{"compound": "bimolecular gas-phase exchange NbH₂Cl₃ + BH₃ → NbH₃Cl₂ + BH₂Cl", "method": "collision-limit rate theory on CCSD(T)//ωB97X-D3(BJ)", "remark": "not checked against measurements; no saddle was found, and the real rate may be far lower; the pair may be trapped as a complex", "upper bound on log10(k_∞/cm³ molecule⁻¹ s⁻¹) at 100 °C": -13.2, "upper bound on log10(k_∞/cm³ molecule⁻¹ s⁻¹) at 200 °C": -12.3, "upper bound on log10(k_∞/cm³ molecule⁻¹ s⁻¹) at 300 °C": -11.6, "upper bound on log10(k_∞/cm³ molecule⁻¹ s⁻¹) at 400 °C": -11.2}
{"compound": "gas-phase ligand exchange Mo((CH3)3CN)2Cl2 + BH3 → MoH((CH3)3CN)2Cl + BH2Cl", "method": "collision-limit rate theory on PBE0-D3(BJ)//ωB97X-D3(BJ)", "remark": "not checked against measurements; no saddle was found, and the real rate may be far lower; the pair may be trapped as a complex", "upper bound on log10(k_∞/cm³ molecule⁻¹ s⁻¹) at 100 °C": -11.8, "upper bound on log10(k_∞/cm³ molecule⁻¹ s⁻¹) at 200 °C": -11.0, "upper bound on log10(k_∞/cm³ molecule⁻¹ s⁻¹) at 300 °C": -10.4, "upper bound on log10(k_∞/cm³ molecule⁻¹ s⁻¹) at 400 °C": -10.1}
{"compound": "bimolecular gas-phase exchange ZrF₄ + GeH₄ → ZrHF₃ + GeH₃F", "method": "collision-limit rate theory on ωB97M-V//ωB97X-D3(BJ)", "remark": "not checked against measurements; no saddle was found, and the real rate may be far lower", "upper bound on log10(k_∞/cm³ molecule⁻¹ s⁻¹) at 100 °C": -31.1, "upper bound on log10(k_∞/cm³ molecule⁻¹ s⁻¹) at 200 °C": -26.2, "upper bound on log10(k_∞/cm³ molecule⁻¹ s⁻¹) at 300 °C": -23.0, "upper bound on log10(k_∞/cm³ molecule⁻¹ s⁻¹) at 400 °C": -20.8}
{"compound": "protonolysis reaction InF₃ + (CH₃)₃CNH₂ → In((CH₃)₃CNH)F₂ + HF in the gas phase", "method": "collision-limit rate theory on r²SCAN-D4//ωB97X-D3(BJ)", "remark": "the same calculation in ωB97M-V missed its lab check on rates; no saddle was found, and the real rate may be far lower; the pair may be trapped as a complex", "upper bound on log10(k_∞/cm³ molecule⁻¹ s⁻¹) at 100 °C": -13.0, "upper bound on log10(k_∞/cm³ molecule⁻¹ s⁻¹) at 200 °C": -12.5, "upper bound on log10(k_∞/cm³ molecule⁻¹ s⁻¹) at 300 °C": -12.1, "upper bound on log10(k_∞/cm³ molecule⁻¹ s⁻¹) at 400 °C": -11.8}